DFT results

Cu4SnPbS4Se2 in Cm / DFT (PBEsol) / ΔE_f: -0.28 eV/atom